Calculated properties

SiB4O8 [C2], temperature: 900 by r²SCAN → c-axis phonon thermal conductivity κ_ph at T = 900 K (Boltzmann transport equation, r²SCAN meta-GGA) 10.29 W/mK